## Zr6AgSn (Pm-3)
OFR2 results
energy of formation: -0.24 eV per atom

## Mg4In3Cd (No. 123)
PET-OMat-S (machine-learned potential) results
remark: doubtful: it relaxed to a cell whose proportions differ from the given one's by over 8%
lowest optical phonon at the zone centre (negative if imaginary): 31.39 cm⁻¹

## ordered Cd0.5Hg0.5S0.75Se0.25 (No. 6), -2.25% biaxial strain in the (010) plane, other dimensions held
PBEsol0 results
computed band gap: 1.58 eV

## NbZr2Ru4Ge2Si2 (Immm)
r2SCAN+D3(BJ) results
energy of formation: -0.71 eV per atom

## CO2 (Pa-3)
r2SCAN+rVV10 results
computed band gap: 7.36 eV

## beta-SrGeP2O8, -2.4% biaxial strain in the (001) plane
HSE06+BSE results
binding energy of the lowest direct exciton: 1.169 eV
reflectance at 589 nm: 7.522 %
refractive index at 589 nm: 1.756

## TaW2N3 (No. 155)
TM results
energy of formation: -0.51 eV per atom

## Ta8Ru (No. 139), +1.5% biaxial strain in the (100) plane
r2SCAN meta-GGA results
density of states within about 0.2 eV of the Fermi level: 0.932 states/eV per atom
energy relative to the unstrained cell: 7.240 meV/atom
mean in-plane stress, positive in tension: 4.223 GPa

## In5AlSb6 (No. 21)
r2SCAN meta-GGA results
hole mass (harmonic mean over directions): 0.058 m_e

## Y5Ti3N8 (No. 166), -1.6% uniaxial strain along [1-100]
AM05 results
density of states within about 0.4 eV of the Fermi level: 0.276 states/eV per atom

## spinel ZnGa2O4 (No. 227), +1.5% biaxial strain in the (001) plane, other dimensions held
PET-OMAD-S (machine-learned potential) results
energy relative to the unstrained cell: 5.487 meV/atom
mean in-plane stress, positive in tension: 5.452 GPa

## ordered Mg0.2Cd0.4Zn0.4O (No. 21)
r2SCAN meta-GGA results
remark: doubtful
hole mass (harmonic mean over directions): 2.406 m_e